Formula	Symmetry	Method	Total energy with respect to the Pmn21-ordered phase [meV per atom]
W<sub>2</sub>SSe<sub>3</sub>	Pmm2, #25	PET-OMat-S+D3(BJ) (machine-learned potential)	0.973
W<sub>2</sub>S<sub>3</sub>Se	Cm, #8	GFN1-xTB (tight binding)	8.264